DFT results

| Crystal | System | Functional | Remark | Infrared intensity (per cell, field normal to the surface) [km/mol] |
|---|---|---|---|---|
| α-cristobalite SiO2(101) surface with 4.9 single silanol groups per nm² | band of the O-H stretch of hydrogen-bonded OH bonded to Si (one mode per cell) at the reacting site after the step O-HfBr3* + NH3 → O-HfBr2(NH2)* + HBr (earlier: HfBr4 binds at O-H and loses Br as HBr), supercell cross-section 1.6 nm² | HSE06-D3(BJ) | not checked against measurements; the product may have lower forms | 300 |